First-principles data

- MoCl2 adsorbed on Mo(110) precovered with 6.2 I per nm², 1.12 nm² cell: rev-vdW-DF2 (remark: this method missed its lab check on clean surfaces) E_form (ref. Mo(s), HCl(g), H2(g)) -1.28 eV, ΔΔE_ads vs. clean surface (positive = weaker binding) 1.64 eV
- EtCp adsorbed on Si-terminated CoSi2(111): RPBE//rev-vdW-DF2 (remark: the same calculation in rev-vdW-DF2 missed its lab check) formation energy relative to CH4(g) and H2(g) 8.43 eV